With DFT (LDA), we obtain for a germanium-for-sulfur substitution (site 3 of 3) in Cu₂CdSiS₄ [Pmn2₁] (6.25% Ge) (remark: doubtful) a calculated widest gap near the Fermi level of 0.273 eV. Experimentally, undoped Cu2CdSiS4 (wurtz-stannite, Pmn21) has a band gap of 2.45 eV (300 K, indirect).

Calculations on ADP (H₆PNO₄) [I4̄2d] with DFT-PBEsol yield a calculated widest gap near the Fermi level of 5.662 eV and a calculated gap between filled and empty levels of 5.662 eV. As measured, it has an optical gap of 6.8 eV (approximate one-photon absorption edge).

Calculations on a lead-for-gallium substitution in K₂LiGaAs₂ [Cmce] (1 in 4) with r2SCANh (remark: doubtful) yield a calculated widest gap near the Fermi level of 0.458 eV and a calculated gap between filled and empty levels of 0.458 eV.

Calculations on neutral antisite lead on the calcium sublattice in a sheet of Ca₂PbBr₆ (27-atom cell) with hybrid DFT (HSE06) yield a calculated widest gap near the Fermi level of 4.354 eV and a calculated gap between filled and empty levels of 4.354 eV.